VASP (PBEsol with hybrid band edges) predicts that BAs doped to 10^18.95 cm⁻³ with beryllium and grown at 900 °C with the anion chemical potential a fraction 1 of the way from the anion-poor to the anion-rich limit (remark: an upper limit) has a log10 of the number of compensating elementary charges per cm³ of 12.
HSE06 defect energies with mass action predicts that WS₂ doped to 10^20.1 cm⁻³ with niobium and grown at 1100 °C with the anion chemical potential a fraction 0.8 of the way from the anion-poor to the anion-rich limit has a base-10 logarithm of the hole concentration per cm³ of 19.19 and a dopant supersaturation of -0.519 eV.
r2SCAN+rVV10 predicts that GeClF₃ (R3m) has a V/N of 19.4 Å³/atom.
HSE06, with the vacuum from r2SCAN+rVV10 gives SrInIO₆(0001) (P312) a HSE06-calculated ionization energy (IE) of 6.07 eV and a HSE06 electron affinity of the most stable surface of 1.72 eV.